Compound	Space group	Case	Theory	Remark	Result
monoclinic Ge1 N4 Si2	Pm, monoclinic	neutral nitrogen vacancy (site 6 of 8), 28-atom supercell	DFT (LDA)	doubtful	net spin moment of the cell 0.058 μB; largest spin moment on one atom 0.028 μB
orthorhombic Al6 As1 P5	Pmm2, orthorhombic	neutral interstitial hydrogen atom, 24-atom supercell	PBE+D3	doubtful	net spin moment of the cell 0.110 μB; largest spin moment on one atom 0.053 μB
rhombohedral Ge1 Mg2 O6 Si1	R3, rhombohedral	indium on the silicon site, substitution level 1/4	DFT (LDA)	-	net spin moment of the cell 0.999 μB; largest spin moment on one atom 0.080 μB
2H-MoS2	P63/mmc	neutral Mo-on-S antisite, 24-atom cell	vdW-DF-cx	-	net spin moment of the cell 2 μB; largest spin moment on one atom 1.742 μB
orthorhombic Al1 Na1 S1 Te1	Pmm2, orthorhombic	bismuth on the tellurium site, substitution level 1/8	DFT-r2SCAN	-	net spin moment of the cell 1 μB; largest spin moment on one atom 0.326 μB
tetragonal Mg1 O3 Zn2	I-4m2, tetragonal	iron on the zinc site, -2.4% biaxial strain in the (001) plane, 1/18 doping	DFT-PBEsol	doubtful: the moment doesn't fit the electron count, so bands are partly filled on this k-mesh	net spin moment of the cell 4.383 μB; largest spin moment on one atom 3.315 μB
β-cristobalite SiO2	I-42d	N substituting for O, 1 in 16	LAK	-	net spin moment of the cell 1 μB; largest spin moment on one atom 0.591 μB
trigonal Mo1 S2 Se2 W1	P3m1, trigonal	neutral antisite sulfur on the molybdenum sublattice, 24-atom supercell	PBE+D3(BJ)	doubtful: the moment doesn't fit the electron count, so bands are partly filled on this k-mesh	net spin moment of the cell 0.564 μB; largest spin moment on one atom 0.079 μB
HfZr2TiO8	Pm	neutral Zr vacancy (site 2 of 2), 24-atom cell	DFT (LDA)	-	net spin moment of the cell 3.999 μB; largest spin moment on one atom 0.432 μB
orthorhombic titanium dioxide	Cmmm, orthorhombic	vanadium on the titanium site (site 2 of 2), +3% biaxial strain in the (110) plane, 1/8 doping	DFT (LDA)	-	net spin moment of the cell 1 μB; largest spin moment on one atom 0.631 μB
Li2TaNbO6	R3	Ti substituting for Ta, 1 in 4	DFT-PBE	-	net spin moment of the cell 0.999 μB; largest spin moment on one atom 0.145 μB
trigonal C2 Si1 Ti1	P3m1, trigonal	nitrogen on the carbon site (site 3 of 6), 16.7% N doping	DFT-PBE	doubtful	net spin moment of the cell 0.000 μB; largest spin moment on one atom 0.000 μB
trigonal Mo2 S1 Se2 Te1	P3m1, trigonal	neutral selenium vacancy (site 2 of 2), 24-atom supercell	PBE0	doubtful	net spin moment of the cell 0.500 μB; largest spin moment on one atom 0.223 μB
orthorhombic Nb1 O5 Ta1	Pmc2₁, orthorhombic	hafnium on the tantalum site, substitution level 1/4	DFT (LDA)	doubtful	net spin moment of the cell 0.341 μB; largest spin moment on one atom 0.055 μB
InScN2	Cm	C substituting for N (site 2 of 6), 1 in 18	DFT-PBEsol	-	net spin moment of the cell 1 μB; largest spin moment on one atom 0.440 μB
rhombohedral cobalt aluminide	R-3m, rhombohedral	neutral antisite aluminum on the cobalt sublattice, 32-atom supercell	DFT-PBEsol	doubtful	net spin moment of the cell 7.82 μB